DFT results

| compound | space group | system | theory | result |
|---|---|---|---|---|
| Tl23Cu8MoBr48 | P-1 | - | r²SCAN+U+rVV10 | ρ 6.46 g/cm^3; ΔE vs. competing phases 20 meV/atom |
| Ni4Cu2Be3Si3 | P6_3/mmc | - | r2SCAN | bulk modulus B 182 GPa |
| FePtP6 | Pn-3 | - | HSE06 | calculated E_g^dir 0.50 eV |
| Se2O5 | P2_1/c | - | HSE06 | calculated band gap E_g 4.68 eV |
| NaMgAl13Te20 | P1 | - | r²SCAN+rVV10 | formation enthalpy -0.57 eV/atom |
| CaRhGe3 | Pm-3n | (210)-oriented surface | r2SCAN | surface energy per unit area 1.02 J/m2 |
| Cd4Be3Si3O12Se | P-43n | - | r2SCAN | formation enthalpy -2.41 eV/atom |
| CsScTe2 | I4/mcm | - | r2SCAN | bulk modulus B 16 GPa |